monoclinic Zr2CN (C2/m)
functional: DFT (PBE)
volume per atom: 12.6 Å^3/atom